DFT results

HSE06 ΔSCF on r2SCAN+rVV10 geometries predicts that a surface Ga atom (bonded to 3 O, and to N of the adsorbate; 1.1 Å below the adsorbate-free surface's top heavy atom) beside intact adsorbed SiH(NMe2)3 on clean a-InGaZnO₄ slab (adsorbed at an areal density of 0.86/nm²) (remark: its lab check passed, but had no case like this; one small patch, and a learned potential made the glass; its calibration, in a metal, may not carry over; at best metastable, as a reacted form is lower; a bond of the surface opens) has a binding energy Eb of the gallium 2p3/2 level with respect to the vacuum level of the surface without adsorbates (calibrated to one measured line) of 1123.71 eV.